crystal, space group, system, functional, remark, result
conversion of adsorbed Hf(NH)Br4 and adsorbed hydrogen into adsorbed Hf(NH)Br3 and adsorbed HBr on Hf/N-terminated HfN(100), -, -, r²SCAN+rVV10//rev-vdW-DF2, "the same calculation in rev-vdW-DF2 missed its lab check; a much lower path may exist; the path's real top is probably higher; only an estimate, as no saddle converged; a reactant or product has no intact minimum", activation barrier with respect to the separately adsorbed reactants 2.69 eV
zinc-blende gallium arsenide, F-43m, "Pt_i, defect charge q = 0, n_def = 1 × 10^20 cm^-3, T = 300 K, RTA solution", PBEsol (partly with r²SCAN force constants) + T-matrix and Boltzmann transport, "the same calculation in r2SCAN missed its lab check; rough, as an atom is too loosely held to be harmonic", frequency below which phonons carry 50% of the heat 1.7 THz; phonon mean free path (MFP) at which cumulative κ reaches 50% of the total 64 nm
(2×1)-reconstructed Ge(100) surface with each dimer atom capped by a single Br, -, "etch step (*Ge)2(*GeBr)GeBr + HF(g) → (*Ge)2(*GeBr)GeF + HBr(g) (HF replacing Br), 1.28 nm² surface cell", rev-vdW-DF2//r²SCAN+rVV10, r2SCAN+rVV10 missed its lab check on barriers, "activation barrier relative to the adsorbed reactants 1.02 eV; transition-state energy relative to the separated reactants 0.80 eV; ΔE‡_rev (adsorbed products → TS) 0.49 eV; overall reaction barrier, taken as the greatest climb from any state to a later one on the energy profile including desorption 1.02 eV"
Mn at the (20-21)[1-210] symmetric tilt grain boundary in hcp Ru, -, "most stable site, one solute atom per 0.72 nm²", DFT (r2SCAN), -, shortest Mn-Ru distance from the solute 2.70 angstrom; atoms-in-molecules (AIM) charge of the Mn solute atom 0.75 e; magnetic moment of the Mn solute (Hirshfeld) 3.59 μ_B; Voronoi volume of the Mn solute 14.9 Å³
the gas-phase protolysis Hf(N(CH3)2)3Cp + HCOOH → Hf(N(CH3)2)3(HCOO) + CpH, -, -, PBE0-D3(BJ)//ωB97X-D3(BJ), "the same calculation in ωB97M-V missed its lab check on activation energies; part of the path wasn't followed, so the barrier may be higher", activation enthalpy at 298 K relative to the separated reactants on the singlet surface 38.8 kJ mol⁻¹
MgO, Fm-3m, "Na on Mg's site next to Na on Mg's site, charge -1, spin 1/2, about C2v symmetry, nucleus: Na with 6 O at 2.21 to 2.30 Å, part of the defect, 2.3 Å from the atom with the most spin, mean of 2 alike", PBEsol on HSE06 geometries, "HSE06, which gave the structure, may spread the hole too far", ²³Na quadrupolar coupling constant CQ 1.73 MHz; N↑ − N↓ in the atom's Voronoi cell 0.002 electrons
amorphous indium zinc oxide with an atomic In:Zn ratio of 1:1, -, "O atom (bonded to 2 In and 2 Zn; 3.24 Å from the defect) at an O vacancy (charge 0; the missing O was bonded to 2 In and 2 Zn; nearest metals In at 1.4 Å, Zn at 1.7 Å, In at 2.6 Å, Zn at 2.7 Å and Zn at 3.0 Å)", LAK on r²SCAN geometries, such values missed their lab check; a learned potential made the glass; it may ionize in a larger cell, nuclear quadrupole coupling constant C_Q of ¹⁷O 2.43 MHz
reaction Al(CH3)2Cl* → Al(CH3)2* + Cl* on Al-terminated γ-TiAl(110) precovered with 8.8 CH3 per nm², -, surface cell area 1.37 nm², harmonic transition-state theory on optB88-vdW//rev-vdW-DF2, "the same calculation in rev-vdW-DF2 missed its lab check on clean surfaces' barriers; the layer has a lower arrangement that the search missed; the barrier may be too high, as the path starts above the reactants' lowest state; the saddle has no imaginary mode on a rigid slab; the surface itself rearranges; counts from the reactant's rearranged layer; the top may be too high, as its layer is in a higher form than the reactant's; the search may have missed a lower arrangement of the layer; may include a further rebuilding of the surface; the layer is metastable; may be too fast, as any rise to the separated fragments isn't counted", "log10(reaction probability per collision from the gas) at 300 °C, site blocking by the layer ignored -16.4"